First-principles data

We ran DFT-PBEsol on F at the symmetric [1-100] tilt grain boundary with (11-21) boundary plane in hcp Ru (one impurity atom per 0.84 nm²) (remark: the same calculation in r2SCAN missed its lab check) and found that its segregation energy from a substitutional site in bulk Ru (negative if bound) (most stable site) is -1.16 eV. When a W atom (bonded to 6 F, and to 2 Si and Ti of the surface) of intact adsorbed WF6 on bare C54-phase TiSi2(001) (areal coverage of 0.64 per square nanometer) is calculated with RPBE ΔSCF on r²SCAN+rVV10 geometries (remark: its lab check passed, but had no case like this; the thin slab distorts; the surface is metastable, as it has a lower form; its calibration, in a metal, may not carry over; at best metastable, as a reacted form is lower; less sure for a transition metal in a compound), the core-level W 4f7/2 binding energy (from the Fermi level, calibrated to one measured line) is 33.21 eV. When solid Hf(C5Me5)(iPr-famd)Cl2 (molecular crystal, space group P212121, 4 formula units per primitive cell, hypothetical packing copied from the Zr analogue, an ordered model of a disordered crystal) is calculated with rev-vdW-DF2, the density is 1.714 g/cm³, the shortest lattice constant is 9.289 Å, the middle lattice constant is 14.162 Å and the longest lattice constant is 15.078 Å. When L12 ScPd3 [Pm-3m] is calculated with r²SCAN with spin–orbit coupling + Boltzmann transport (remark: the same calculation in r2SCAN missed its lab check), the phonon-limited resistivity at 295 K is 11.9 μΩ cm, the phonon-limited resistivity at 373 K is 15.0 μΩ cm and the phonon-limited resistivity at 673 K is 25.0 μΩ cm. When a Hf atom (bonded to 6 O at 2.06 to 2.59 Å and 1 Si at 2.68 Å; 1.7 Å from the defect's centre; 1.2 Å into the orthorhombic Hf0.5Zr0.5O2 from the interface) at an O vacancy (charge -2; 0.3 Å into the orthorhombic Hf0.5Zr0.5O2 from the interface) in a stack of o-phase Hf0.5Zr0.5O2(100) on an amorphous SiO2 layer is calculated with HSE06 ΔSCF (remark: atoms' shifts narrowly missed their lab check; one small model of the interface; the alloy is an ordered stand-in; the frozen core made Hf's shifts 21% too large in test molecules), the core-level Hf 4f binding-energy shift (relative to the same atom without the defect) is -1.95 eV. When cubic TiF2 [No. 225] is calculated with rev-vdW-DF2 (remark: open d shells are described poorly without a U), the highest phonon frequency, without LO-TO splitting is 422 cm-1, the zero-point energy is 0.051 eV/atom and the vibrational entropy at 298 K per mole of formula units is 63.3 J/(mol K). We ran r²SCAN+rVV10//rev-vdW-DF2 on the reaction Al(CH3CH(CH2)CH3)* → Al* + CH3CH(CH2)CH3* on Al-terminated γ-TiAl(110) (remark: the same calculation in rev-vdW-DF2 missed its lab check; the slab's lower magnetic state isn't used) and found that its activation barrier from the adsorbed reactant is 1.40 eV. We ran transition-state theory on ωB97M-V//r²SCAN+rVV10 on the reaction Si2H6(g) + Cl* → SiH3* + SiH3Cl(g) (exchange with a surface group; the two bonds swap partners) at a surface Si atom on (2×1) phase of Cl-covered Si(001) (surface cell area 2.36 nm²) (remark: not checked against measurements) and found that its log10 of the rate of crossing the barrier in s⁻¹ (from the gas at 1 Torr, per free site, 400 °C) is -14.8, its log10 of the rate of crossing the barrier in s⁻¹ (from the gas at 1 Torr, per free site, 600 °C) is -11.0, its log10 of the rate of crossing the barrier in s⁻¹ (from the gas at 1 Torr, per free site, 800 °C) is -8.6, its log10 of the rate of crossing the barrier in s⁻¹ (from the gas at 1 Torr, per free site, 1000 °C) is -6.9, its log10 of the rate constant of crossing the barrier in s⁻¹ (from the adsorbed state, 400 °C) is -6.8 and its log10 of the rate constant of crossing the barrier in s⁻¹ (from the adsorbed state, 600 °C) is -2.8. When a 3-atom Al cluster on monolayer WS2 (unreacted with the surface) is calculated with r²SCAN+rVV10 (remark: this method missed its lab check), the energy of the heaped or upright form less the flat-lying form is 0.21 eV. When a Hf atom (bonded to 4 O, and to W of the surface) of intact adsorbed Hf(OMe)4 on W(110) (clean surface) (areal coverage of 0.88 per square nanometer) is calculated with RPBE ΔSCF on r²SCAN+rVV10 geometries (remark: not checked against measurements; less sure for a transition metal in a compound), the core-level Hf 4f7/2 binding-energy shift (relative to Hf bonded to 4 O in gaseous Hf(OMe)4, after adding the adsorbate-free surface's work function) is -1.60 eV. When a Zn dopant on an In site in bixbyite In2O3 [No. 206] (Wyckoff position 24d, coordinated by 6 O at an average distance of 2.19 Å) is calculated with G0W0@r²SCAN + r²SCAN relaxation energies (remark: the host's gap may be too narrow; the carriers probably lie mostly on the host's atoms; not converged with the cell's size; not checked against measurements), the transition level above valence band (+2/+1) is 0.12 eV and the transition level above valence band (0/-1) is 0.92 eV. We ran harmonic transition-state theory on RPBE//rev-vdW-DF2 on cyclo[CH2CH2CH2CH2CH2]* ⟶ cyclo[CH2CH2CH2CH2CH]* + H* on Mo3Si(110) with Si termination (remark: the barrier may be too low, as DFT didn't follow the whole path) and found that its log10 of the backward rate constant in s⁻¹ (300 °C, per site at unit coverages) is 6.3 and its log10 of the reaction probability per collision from the gas (300 °C) is -17.4. We ran LAK on r²SCAN geometries on a Ga atom (bonded to 4 O at 1.82 to 1.85 Å) in low-density amorphous InGaZnO4 (4.75 g/cm³) (melt-quench model no. 2, without defects) (remark: such values missed their lab check; a learned potential made the glass) and found that its quadrupole coupling C_Q of ⁷¹Ga is 10.7 MHz. When Mg-doped InAs (F-43m, 2.8×10²⁰ cm⁻³, 1.56% of In sites substituted) (ordered neutral dopants, r2SCAN+rVV10 lattice parameters of the pristine host, spin-orbit coupling neglected) is calculated with LAK on r²SCAN geometries (remark: not checked against measurements), the Fermi level below the valence band edge (undoped host with as many holes in jellium) is 0.111 eV. We ran transition-state theory on RPBE with PBEsol's prefactor on a single Pt adatom at a B-type step on Pt(111) (remark: the same calculation in r2SCAN+rVV10 missed its lab check on barriers; the program warned about an electronic state; the prefactor is assumed, and may be tenfold off) and found that its rate per path of descending the step by exchange (25 °C) is 0.39 s⁻¹, its rate per path of descending the step by exchange (100 °C) is 140 s⁻¹, its rate per path of descending the step by exchange (250 °C) is 110000 s⁻¹ and its rate per path of descending the step by exchange (400 °C) is 4.4e+06 s⁻¹. When isopropoxodimethylaluminium adsorbed on a full inhibitor layer of acetylacetone (enol) (bound by Hacac → C5H7O2* + ½ H2; 2.7 per nm²) on bare Cu(111) slab (1.48 nm² surface unit cell) is calculated with transition-state theory on optB88-vdW//r²SCAN+rVV10 (remark: not checked against measurements; the inhibitors move aside, over an unknown barrier; with estimated vibrations), the Arrhenius activation energy of molecular desorption (250 °C) is 1.48 eV, the log10 of the rate constant of molecular desorption in s⁻¹ (150 °C) is 0.9, the log10 of the rate constant of molecular desorption in s⁻¹ (250 °C) is 4.3 and the log10 of the rate constant of molecular desorption in s⁻¹ (350 °C) is 6.6.